compound	symmetry	case	method	remark	result
hydroxylated α-cristobalite SiO$_2$(101) (single silanols, 4.9 OH/nm²)	-	gain peak (mostly the symmetric C-H stretch of CH3 bonded to C) in the infrared difference spectrum (after less before, reacting groups only, field normal to the surface, 20 cm-1 line width) of the step O-H* + Ru(EtCp)(dmpd) → O-Ru(EtCp)* + Hdmpd (dmpd = 2,4-dimethylpentadienyl), 1.6 nm² cell	r2SCAN+rVV10	not checked against measurements; the product may have lower forms	IR intensity gain per cell, expressed as a single line of equal peak height 1.4 km/mol
the gas-phase dissociative ionization e⁻ + PF2Cl → PFCl + F⁺ + 2 e⁻	-	-	r2SCAN-D4//ωB97X-D3(BJ)	not checked against measurements	thermodynamic threshold (T = 0 K) 22.73 eV
BaAu2	P6/mmm	-	r2SCAN + Boltzmann transport with electron-phonon scattering	this method missed its lab check on Hall coefficients for a constant mean free path	low-field Hall coefficient R$_0$ for H ∥ a at T = 295 K -8.11 ×10⁻¹⁰ m³/C; ordinary Hall coefficient R$_0$ in the low-field limit (T = 295 K, H ∥ c, negative for electrons) -7.38 ×10⁻¹⁰ m³/C; low-field ordinary Hall constant at 295 K, averaged over field directions (positive if hole-like) -7.87 ×10⁻¹⁰ m³/C; phonon-limited μ$_H$ at 295 K (from directional averages) 43 cm² V⁻¹ s⁻¹
clean InN(10-10) surface	-	reaction SiH4(g) → SiH3* + H* (dissociative adsorption; SiH3 goes to the N atom and H to the In atom) at two bonded surface atoms (bare In and bare N), 1.61 nm² cell	transition-state theory on HSE06-D3(BJ)//r2SCAN+rVV10	r2SCAN+rVV10 missed its lab check on barriers	common logarithm of the rate constant in s⁻¹ for the adsorbed reactant to cross the barrier at 400 °C 11.1; common logarithm of the rate constant in s⁻¹ for the adsorbed reactant to cross the barrier at 550 °C 11.3; common logarithm of the rate constant in s⁻¹ for the adsorbed reactant to cross the barrier at 700 °C 11.4
a-In–Ga–Zn–O with cation ratio In:Ga:Zn = 3:1:2	-	O atom (neighbours Ga at 1.85 Å (which has 4 O), Zn at 2.04 Å (4 O), In at 2.19 Å (6 O)), defect-free, quenched sample 1, 1 eV broadening, energy scale calibrated to ZnO's measured peak	r2SCAN with a full core hole	such values missed their lab check; a learned potential made the glass	E$_{onset}$ (O K-edge, σ = 0.25 Mb) 531.72 eV; O K-edge XAS intensity-weighted average energy (IWAE, 528–548 eV) 538.17 eV; E$_{peak}$ (O K-edge XAS, peak 1 of 2) 534.0 eV; O K-edge XAS peak position (peak 2 of 2) 544.0 eV
Al2O3 on GaN(0001)	-	Al atom (bonded to 3 O at 1.74 to 1.85 Å and 1 Al at 2.65 Å; 1.6 Å from the defect's centre; 4.6 Å into the amorphous Al2O3 from the interface at the Ga face (0001) of GaN) at an O vacancy (charge 0; 4.8 Å into the amorphous Al2O3 from the interface at the Ga face (0001) of GaN) in a stack	PBEsol ΔSCF on HSE06 geometries	atoms' shifts narrowly missed their lab check; one small model of the interface; the glass has partly ordered; the frozen core made Al's shifts 12% off in test molecules	Al 2p core-level shift with respect to the mean binding energy in the interior of a-Al$_2$O$_3$ without the defect -0.88 eV; aluminum 2p chemical shift excluding final-state screening, referred to the average photoemission line inside the amorphous Al$_2$O$_3$ film without the defect -0.42 eV; Al 2p binding energy shift arising from final-state effects, relative to the average line inside the amorphous Al$_2$O$_3$ in the absence of the defect -0.46 eV
bilayer of WSSe (S-W-Se from the bottom) on MoSSe (Se-Mo-S from the bottom) with its upper layer shifted 7/12 of the cell's long diagonal from AbA AcA stacking	-	sites lettered from the bottom, anions in capitals, strained to a common lattice, AbA BaB is at 1/3	r2SCAN+rVV10	not checked against measurements	total energy minus that of the AbA BaB stacking sequence 16.74 meV per unit cell; interlayer spacing d (between the facing atomic planes) 3.174 Å; change in electrostatic potential from the bottom vacuum to the top vacuum 9.2 mV
one Co atom on a defect-free, freestanding hexagonal SiO$_2$ bilayer	-	-	RPBE on r2SCAN+rVV10 geometries	the same calculation in r2SCAN+rVV10 missed its lab check	adsorption energy at the most stable site, relative to the isolated atom (positive = bound) -0.69 eV; E$_{TS}$ (through-sheet penetration, free atom = 0) 0.68 eV
W replacing Ga, plus added H, near the interface of an amorphous SiO$_2$ layer on amorphous InGaZnO$_4$	-	6.1 Å into the amorphous InGaZnO4 from interface 1	DFT (r2SCAN)	one site in one model; includes a wider rearrangement of the stack; not checked against measurements	E$_b$(H) at constant q = +2 (vs. free H atom, E$_b$ > 0 means bound) 2.47 eV
AlN(10-10) from a bare start, with 4.3 N per nm² substituted, each by 3 F	-	0.93 nm² cell	r2SCAN+rVV10	a rebuilt layer, which a real surface needn't reach	mean atoms-in-molecules (AIM) charge by Bader partitioning for added F with Al coordination number 2 -0.92 e; average F–Al bond length of added F bonded to 2 Al 1.824 Å
CN adsorbed on the Ru(0001) surface with 3.9 preadsorbed CN per nm²	-	1.02 nm² cell	RPBE//rev-vdW-DF2	the same calculation in rev-vdW-DF2 missed its lab check on clean surfaces	energy of formation from CH$_4$(g), NH$_3$(g) and H$_2$(g) 2.83 eV; E$_{ads}$ − E$_{ads}$(clean surface), positive if weaker 0.54 eV
the reaction CH3CH2CH3* → CH3CH2CH2* + H* on Mo(111)	-	-	r2SCAN+rVV10//rev-vdW-DF2	not checked against measurements	energy of reaction with all species adsorbed separately -0.50 eV
CHCHCHCHCHC adsorbate on Ni(111)	-	-	rev-vdW-DF2	-	sum of net atomic Bader charges over the adsorbate -0.87 e; Δφ on adsorption at 0.85 nm² per adsorbate -0.99 eV; ω$_{max}$ of the adsorbate (harmonic) 3029 cm^-1
gas-phase reaction WF5(NiPr2) → WF5 + NiPr2	-	-	a collision-limit estimate on CCSD(T)//PBE0-D3(BJ)	not checked against measurements	upper bound on log10(k∞/s⁻¹) at 200 °C -13.1; upper bound on log10(k∞/s⁻¹) at 300 °C -7.2; upper bound on log10(k∞/s⁻¹) at 400 °C -3.0
gas-phase ion-pair formation e⁻ + C6F14 → n-C3F7⁺ + n-C3F7⁻ + e⁻	-	parent molecule: perfluorohexane	r2SCAN-D4//ωB97X-D3(BJ)	not checked against measurements	thermodynamic threshold (T = 0 K) 10.70 eV
a-In–Ga–Zn–O with cation ratio In:Ga:Zn = 4:2:3	-	Ga atom (neighbours O at 1.80, 1.83 and 1.94 Å; H at 1.58 Å; nearest metal Zn at 2.93 Å; 1.58 Å from the defect) at an O vacancy holding two H (charge +2; as one H on metal and a hydroxyl; the missing O was bonded to 1 In, 1 Ga and 2 Zn; nearest metals Ga at 1.8 Å, Zn at 2.1 Å, In at 2.5 Å, Zn at 2.9 Å and Zn at 3.5 Å)	r2SCAN ΔSCF	not checked against measurements; a learned potential made the glass; without the cell's charged background, about 0.2 eV higher per unit of positive charge	Ga 2p core-level shift (CLS) from the mean Ga binding energy in the pristine film 0.44 eV